Calculated properties

Task: estimate the r²SCAN+rVV10 result for AuSiTe in Pnma.
Answer: 5d-projected electron count per Au site in the occupied bands 9.6, E<sub>F</sub>-referenced center of mass of the occupied Au 5d partial DOS -4.52 eV, 3p-projected electron count per Si site in the occupied bands 2.7, E<sub>F</sub>-referenced center of mass of the occupied Si 3p partial DOS -3.96 eV, 5s-projected electron count per Te site in the occupied bands 1.8 and E<sub>F</sub>-referenced center of mass of the occupied Te 5s partial DOS -11.19 eV

Q: What does r²SCAN+U give for PuBaO<sub>4</sub> in Pbcm?
A: The nearest-neighbour bond length d(Pu–O) is 1.85 Å and the nearest-neighbour bond length d(Ba–O) is 2.72 Å.

Task: estimate the r²SCAN+rVV10 result for the 119Sn Mössbauer resonance in BiSn<sub>4</sub>Sb<sub>5</sub> in I4/mmm.
Answer: mean isomer shift δ with respect to CaSnO<sub>3</sub> or SnO<sub>2</sub> 2.53 mm/s

Task: estimate the r²SCAN+rVV10 shifted to the HSE06 gap result for Ga<sub>2</sub>Mg<sub>2</sub>Te<sub>2</sub>S<sub>3</sub> in P-3m1.
Answer: zero-frequency electronic refractive index 2.54, high-frequency dielectric constant 6.45, real part of the complex refractive index at 589 nm 2.73, long-wavelength Δn 0.044, Δn at 589 nm 0.086 and direct optical absorption onset E<sub>onset</sub> at 1 μm⁻¹ 2.87 eV